Simulation summary

## AgCuAl4 (space group P3m1), (11-20) surface, 5.7 Å film
DFT-HSE06 results
calculated band gap: 0.0 eV

## (11$\bar{2}$0)-oriented RuCoCu$_{2}$Al$_{6}$ surface (space group P3m1), 8.2 Å thick
DFT-r2SCAN results
calculated band gap: 0.0 eV

## SrPd$_{2}$InSn (space group P4/nmm)
DFT-PBEsol results
calculated band gap: 0.0 eV

## HfNb2TiO8 (space group Cmm2), (010) surface, 10.1 Å film
r2SCAN+D3(BJ) results
remark: doubtful: the gap is so narrow that the bands may be crossed or inverted
calculated band gap: 0.0 eV

## Rh$_{2}$In$_{3}$, slab model of the (0001) surface, ~11 Å thick, outermost In replaced by Cd
DFT-HSE06 results
calculated band gap: 0.0 eV

## (010)-oriented CaSn$_{2}$Se$_{3}$ surface (space group C2/m), 19.0 Å thick
DFT-HSE06 results
calculated band gap: 0.7 eV

## (100)-oriented TaPd$_{3}$ surface (space group Pmmn), 11.3 Å thick
HISS results
calculated band gap: 0.0 eV

## Mg$_{2}$YAg, slab model of the (110) surface, ~7 Å thick, outermost Mg replaced by Cd
DFT-HSE06 results
calculated band gap: 0.0 eV